{"formula": "TaMn4Os", "sg": "F-43m", "xc": "hybrid DFT (HSE06)", "ν (Hill average)": 0.318, "polycrystalline longitudinal elastic wave velocity vl [km/s]": 5.908, "isotropic aggregate VS [km/s]": 3.052, "ΘD (elastic) [K]": 443.9}
{"formula": "BaLa2O4", "sg": "Fd-3m", "xc": "hybrid DFT (HSE06)", "computed energy gap [eV]": 4.86}
{"formula": "silver indium telluride (AgInTe2)", "sg": "I-42m", "xc": "DFT (r2SCAN)", "remark": "doubtful", "hole effective mass (harmonic mean over directions) [m0]": 0.607}
{"formula": "BaSrCa2Sb2O", "sg": "I4mm", "case": "-3.6% biaxial strain parallel to (001), zero out-of-plane strain", "xc": "hybrid DFT (HSE06)", "remark": "without LO-TO splitting", "highest-frequency Γ mode without LO–TO splitting [cm⁻¹]": 331}
{"formula": "AgInAu2", "sg": "Pmm2", "xc": "DFT (r2SCAN)", "atomic volume [Å³ per atom]": 18.9}
{"formula": "Nb2MoIr", "sg": "Fm-3m", "xc": "hybrid DFT (HSE06)", "density of states within about 0.2 eV of the Fermi energy [states/eV per atom]": 0.595, "Fermi velocity averaged over the Fermi surface [10⁵ m/s]": 4.748}
{"formula": "Sr2MnO3", "sg": "Immm", "case": "uniaxially strained by +1% along [010], zero transverse strain", "xc": "hybrid DFT (HSE06)", "remark": "doubtful: the k-mesh, or the interpolation on it, may be too coarse", "magnetic moment [μB/atom]": 0.61}
{"formula": "InAlTeS2", "sg": "Cm", "xc": "r2SCAN+rVV10", "atomic volume [Å³ per atom]": 26.4}